Simulation summary

According to r2SCAN+rVV10, the band of the C-C stretch of CH bonded to two C and Hf (the higher in wavenumber of 2 such; 2 modes per cell) at the reacting site after the step N-H* + HfCp(NMe2)3 → N-Hf(C5H5)(NMe2)2* + HNMe2 on β-Si3N4(0001) with 6.0 NH2/nm² and 6.0 NH/nm² (1.5 nm² per periodic cell) (remark: the product may have lower forms) has a mean length of the stretching bonds of 1.415 Å, a Cartesian force constant between the bond's two atoms (along the bond) of 29.2 eV/Å² and a share of the named motion in the band of 73 %.

At the DFT (r2SCAN) level, F_O in a-Ga2O3 (at the oxygen site whose three bonds to gallium measured 1.86, 1.89 and 1.96 Å before defect formation) (remark: a learned potential made the glass; not checked against measurements; one site in one model; includes a lasting rearrangement of the glass) shows a transition level below conduction band (+1/-1) of -0.30 eV.

At the PBE0-D3(BJ)/SMD//B3LYP-D4 level, Ge-Sn bond breaking by F⁻(aq) in GeSn modeled as a GeH3-SnH3 cluster (with 3 extra water molecules treated explicitly, 1 mol L⁻¹ etchant, direct pathway involving no adduct) (remark: this method missed its lab check) shows a Gibbs energy of the reactant complex relative to the separated reactants (25 °C) of 32.3 kJ/mol, a Gibbs energy of the first transition state relative to the separated reactants (Ge-F forms, Ge-O forms and Ge-Sn breaks, 25 °C) of 125.5 kJ/mol, a Gibbs energy of the intermediate relative to the separated reactants (with the bond broken and a new group on the center, 25 °C) of 107.6 kJ/mol, a Gibbs energy of the second transition state relative to the separated reactants (H transfer, 25 °C) of 146.1 kJ/mol and a Gibbs energy of the product complex relative to the separated reactants (25 °C) of 91.4 kJ/mol.

According to DFT (r2SCAN), wurtzite-structure GaN containing 4.17 at.% calcium and 2.08 at.% niobium relative to total cations (fully relaxed, single Ga45Ca2NbN48 SQS, single domain) (remark: the same calculation in r2SCAN+rVV10 missed its lab check) has a piezoelectric constant d33 of 3.2 pm/V, a piezoelectric constant d31 of -1.6 pm/V, a piezoelectric constant d15 of -3.1 pm/V and a piezoelectric constant d33,f of a clamped film (along c) of 2.28 pm/V.

According to r2SCAN on r2SCAN+rVV10 geometries, the reaction Al-O + H2O → Al-OH + H-O of one molecule with one Al-O bond in amorphous MgAl2O4 (at one 1.78 Å bond picked as typical, with the attacked Al bonded to 4 O, and the leaving O to 3 Al at angles of 112° and 117° to the bond) (remark: the same calculation in r2SCAN+rVV10 missed its lab check on reaction energies; a learned potential made the glass; other bonds change too; the search is unsure in glasses with a metal; the attacked bond doesn't fully break) has a reaction energy (from the free gas and the empty glass, negative if favourable) of 1.02 eV.

At the r2SCAN+rVV10 level, isopropanol adsorbed on bare Cu(111) surface (in-plane cell area 0.88 nm²) shows a molecular adsorption energy (negative if bound) of -0.71 eV.

At the LAK + Boltzmann transport with a constant mean free path level, Pt4Lu3 [No. 148] (at the r2SCAN equilibrium geometry) (remark: not checked against measurements) shows a transverse orbital magnetoresistance Δρ/ρ (averaged over three axes, with field times mean free path at 100 T nm) of 2.7 %, a transverse orbital magnetoresistance Δρ/ρ (averaged over three axes, with field times mean free path at 1000 T nm) of 59 %, a longitudinal orbital magnetoresistance Δρ/ρ (averaged over three axes, with field times mean free path at 100 T nm) of 1.4 % and a longitudinal orbital magnetoresistance Δρ/ρ (averaged over three axes, with field times mean free path at 1000 T nm) of 25 %.

At the transition-state theory on rev-vdW-DF2//r2SCAN+rVV10 level, the reaction [C2H2N3]* + MoO2Cl2 → Cl* + [C2H2N3]MoO2Cl at a full inhibitor layer of 1,2,4-triazole (bound by triazole + OH* → C2H2N3* + H2O; 3.4 per nm²), less one molecule per cell, on a-SiO2 with an OH site density of 4.1 sites/nm² (cell footprint 1.45 nm², gas pressure set to 10 Pa) (remark: not checked against measurements; one patch of a glass that a learned potential made; the slab has a lower form; with estimated vibrations) shows a log10 of the net rate per site in s⁻¹, ignoring competing reactions (250 °C) of -2.6, a log10 of the net rate per site in s⁻¹, ignoring competing reactions (400 °C) of -2.2 and a log10 of the net rate per site in s⁻¹, ignoring competing reactions (550 °C) of -1.9.